At the DFT (PBE) level, Cu<sub>2</sub>GeO<sub>2</sub> [C2/c] shows a ΔH<sub>f</sub> of -0.67 eV per atom. At the DFT (PBE) level, antiperovskite Cr<sub>3</sub>GaN shows a ΔH<sub>f</sub> of -0.25 eV per atom. According to DFT (PBEsol), Al6PAs3Sb2 [P3m1] (remark: doubtful: it includes the strain energy of another functional's geometry) has a ΔH<sub>f</sub> of -0.18 eV per atom. According to PET-MAD-S 1.6 (machine-learned potential), TaNb<sub>5</sub>N<sub>6</sub> [Cm] has a ΔH<sub>f</sub> of -1.34 eV per atom. At the PBE+D3(BJ) level, InB<sub>3</sub>N<sub>4</sub> [P-6m2] shows a ΔH<sub>f</sub> of 0.85 eV per atom. According to SevenNet-l3i5 (machine-learned potential), AgBiO<sub>2</sub> [P4mm] has a ΔH<sub>f</sub> of -0.59 eV per atom. According to PET-OMAD-S (machine-learned potential), YSc<sub>2</sub>In<sub>2</sub>N<sub>5</sub> [R3m] has a ΔH<sub>f</sub> of -1.12 eV per atom. At the r2SCAN meta-GGA level, ordered Cs<sub>0.5</sub>Li<sub>0.5</sub>NbO<sub>3</sub> [P4/mmm] shows a ΔH<sub>f</sub> of -2.53 eV per atom.